Calculated properties

With DFT-r2SCAN, we obtain for Cu2CoCl4 [I-42m] (remark: doubtful) a m_e* of 4.76 m₀.
With r2SCAN+D3(BJ), we obtain for C22H10Cl4N2 [P-1, No. 2] (at a pressure of 4 GPa) a m_e* of 1.18 m₀.
Calculations on C10H8 [P21/c] (at 1.5 GPa) with rVV10 yield a m_e* of 2.78 m₀.
Calculations on AuS2Cl [C2221, No. 20] (-0.5% uniaxial deformation along [100]) with DFT-r2SCAN yield a m_e* of 0.52 m₀.
With N12, we obtain for Al5P2AsSb2 [R3m, No. 160] (R3m-ordered, unlike-pair fraction 21%) a m_e* of 0.39 m₀.
Calculations on lithium niobate-type ZnGeO3 with DFT-HSE06 yield a m_e* of 0.27 m₀.
With r2SCAN+D3(BJ)-ATM, we obtain for C28H12F4N4O2S2 [P-1, No. 2] (at a pressure of 1 GPa) (remark: doubtful) a m_e* of 1.60 m₀.
Calculations on cadmium indium tantalum oxide (Cd2InTaO6) [R3, No. 146] with DFT-HSE06 yield a m_e* of 0.32 m₀.
With DFT-r2SCAN, we obtain for sodium gold hafnium telluride (NaAu3HfTe4) [P-43m, No. 215] a m_e* of 0.14 m₀.
Calculations on cesium indium hydride (Cs2InH5) [P4/mmm, No. 123] with DFT-PBEsol yield a m_e* of 0.39 m₀.
Calculations on silver palladium mercury chloride (Ag2PdHg2Cl8) [C2/m, No. 12] with rVV10 yield a m_e* of 1.43 m₀.
With DFT-r2SCAN, we obtain for ordered Si0.5Sn0.5 [I-4, No. 82] (ε_biax = +1.6% in the (001) plane, all other strains zero) a m_e* of 0.13 m₀.
Calculations on C11H20N2O3 [P1, No. 1] (at a pressure of 4 GPa) with HSE06+D3(BJ) (remark: doubtful) yield a m_e* of 7.08 m₀.
With DFT-r2SCAN, we obtain for Cd2Mg4S5Se [P3m1, No. 156] (+3% [11-20]/[0001] shear strain) a m_e* of 0.27 m₀.
Calculations on Sr3In4O9 [R32] with EV93 yield a m_e* of 0.32 m₀.
Calculations on magnesium manganese oxide (Mg3MnO4) [Cmmm, No. 65] with LDA+U yield a m_e* of 0.33 m₀.